First-principles data

[r2SCAN+rVV10] O dangling bond (backed by two Hf) with F in place of the O near the interface of amorphous HfO2 on monolayer WSe2, 1.5 Å deep in a-HfO2, measured from interface 1 (remark: one site in one model; shallow levels aren't counted): charge state stable throughout the bandgap of single-layer WSe2 = 0.00 e